Calculated properties

Within HSE06-D3(BJ)//r2SCAN+rVV10, the reaction SiH2Cl2(g) → SiHCl2* + H* (dissociative adsorption) at facing atoms of two dimer rows (bare Si and bare Si) on clean Si(001)-(2×1) surface (2.36 nm² cell) (remark: r2SCAN+rVV10 missed its lab check on barriers; a state with two lone dangling bonds may have a lower, spin-polarized form) is found to have an energy barrier measured from the adsorbed state of 0.05 eV, a transition-state energy relative to the separated reactants of -0.57 eV, a reverse activation barrier Ea(rev) of 1.68 eV and an energetic span of the reaction path (largest rise from any state to a later one) of 0.05 eV.
The etch step (*O)2SiF2 + CF4(g) → (*O)SiF3 + *OCF3 (CF4 breaking the Si-O back bond; once the site has reacted with 1 HF) on α-cristobalite SiO2(101) at a single-silanol coverage of 4.9 groups/nm² (1.63 nm² cell) was studied in r2SCAN+rVV10 (remark: this method missed its lab check on barriers), where its activation energy Ea with respect to the adsorbed reactant state equals 3.11 eV, its transition-state energy relative to the separated reactants equals 2.85 eV, its backward barrier equals 2.72 eV and its overall Ea (max. rise from any state to a later state) equals 3.11 eV.